Computed values

r²SCAN predicts that SnIn₂ZnSr (#107) has a volume of 26.6 Å³/atom.